Computed values

Calculations on the (001) surface of RbBeI3 (C2/m) (18.0 Å film) with PET-OMAD-S (machine-learned potential) yield a surface energy per unit area of 0.0 J/m².

With hybrid DFT (HSE06), we obtain for the (001) tetragonal TaNi4P2 surface (P4_2/mnm) (7.0 Å thin film) (remark: doubtful: it includes the strain energy of another functional's geometry) a surface energy per unit area of 2.2 J/m².